1. wurtzite AlN with Zn on 8.33% of the cation sites and Si on 8.33% of the cation sites, (0001) film at +2% biaxial strain, one quasi-random Al40Zn4Si4N48 cell, uniform polarization reversal through the layered hexagonal structure: r²SCAN (remark: the same calculation in r2SCAN+rVV10 missed its lab check; real films switch at far lower fields) intrinsic coercive field from the path's steepest slope (forward) 31.6 MV/cm, intrinsic coercive field from the path's steepest slope (backward) 32.2 MV/cm
2. w-GaN:Sc with Sc at 25% of cation sites, (0001) film, biaxial strain ε = 0%, one quasi-random cation arrangement in a Ga36Sc12N48 cell: LDA (remark: the same calculation in r2SCAN+rVV10 missed its lab check) optical permittivity perpendicular to c 6.04, optical permittivity along c 6.23
3. reactant complex of the gas-phase protolysis MoOCl4 + (CH3)3CNH2 → MoO((CH3)3CNH)Cl3 + HCl, 2S+1 = 1: ωB97X-D3(BJ) H-Cl distance (bond that the reaction forms) 2.77 Å, H-Cl Mayer bond order (bond that the reaction forms) 0.00
4. gas-phase ion-pair formation e⁻ + AuMe(NH3) → Au(NH3)⁺ + CH3⁻ + e⁻: B2GP-PLYP-D3(BJ)//ωB97X-D3(BJ) (remark: not checked against measurements) thermochemical threshold energy at 0 K 10.20 eV
5. cubic silicon carbide (SiC) (space group F-43m, no. 216), fully relaxed (111)[1-10] shear deformation: r²SCAN shear modulus (at small strain) 166 GPa
6. the reaction C2* → 2 C* on N/Ti-terminated TiN(100): optB88-vdW//rev-vdW-DF2 (remark: not checked against measurements) reaction energy (each species adsorbed separately) 1.16 eV
7. ZrAl3-type Pd3In (space group I4/mmm), r2SCAN structure: HSE06 + Boltzmann transport with a constant mean free path (remark: the same calculation in r2SCAN missed its lab check) ordinary weak-field Hall coefficient at 295 K (negative if electron-like) (field along a) 14.3 ×10⁻¹⁰ m³/C, ordinary weak-field Hall coefficient at 295 K (negative if electron-like) (field along c) 2.34 ×10⁻¹⁰ m³/C, ordinary weak-field Hall coefficient at 295 K (negative if electron-like) (averaged over directions) 10.3 ×10⁻¹⁰ m³/C
8. HfCl4⁻ formation by DEA to HfCl4(py) with loss of pyridine in the gas phase, py: pyridine: ωB97M-V//ωB97X-D3(BJ) (remark: not checked against measurements) thermochemical threshold energy at 0 K -0.15 eV
9. isolated neutral Ne–Cl atom pair, lowest-lying state found, measured from the free-atom dissociation limit: scalar-relativistic MP2 (remark: not checked against measurements; less sure, as one determinant describes the pair poorly) interaction energy (0.35 Å apart) 1117.2 eV
10. Zr_Ga at the 180° domain wall parallel to (10-10) in hexagonal wurtzite GaN, zigzag IDB*, defect charge +1 e, 1 defect/99 Å² of domain wall: PBEsol on r²SCAN+rVV10 geometries (remark: not checked against measurements; uncorrected for its images' field, which can attract the wall) binding energy to the wall (positive if they attract) 0.079 eV, size of its energy difference between the two domains 0.000 eV
11. MgO(100) (clean surface), surface Mg atom (bonded to 5 O, and to F of the adsorbate; level with the adsorbate-free surface's top heavy atom; one of 2 alike) beside intact adsorbed CF2, adsorbed at an areal density of 0.71/nm²: r²SCAN ΔSCF on r²SCAN+rVV10 geometries (remark: its lab check passed, but had no case like this; its calibration, in a metal, may not carry over; at best metastable, as a reacted form is lower) core-level Mg 2p3/2 binding energy (from the vacuum level of the adsorbate-free surface, calibrated to one measured line) 54.20 eV
12. pre-reaction complex for the gas-phase abstraction reaction NbCl5 + SiCl3 → NbCl4 + SiCl4, multiplicity = 2: PBE0-D3(BJ)//ωB97X-D3(BJ) (remark: not checked against measurements) enthalpy at 298 K relative to the separated reactants -16.9 kJ/mol